Calculated properties

DFT-r2SCAN predicts that tungsten-doped rutile GeO2 (P42/mnm), 2.08% Ge-site substitution, 7.5×10²⁰ cm⁻³ (neutral dopant superlattice, lattice fixed at the undoped r2SCAN value, D2h site, without SOC) (remark: not checked against measurements; another form is close in energy, and other methods may prefer it; dopant states pin the Fermi level, so the carrier count is an estimate) has a centroid of the second-lowest majority-spin W d band in the conduction band, measured from the valence band maximum of 3.61 eV, an E − EV at the bottom of the second-lowest majority-spin W d conduction-band level of 3.60 eV, an upper edge of the second-lowest majority-spin W d resonance in the conduction band relative to the VBM of 3.61 eV, an occupancy of the second-lowest spin-majority W d band inside the conduction band of 0.0 % and a W weight of the second-lowest majority-spin W d level in the CB of 76 %.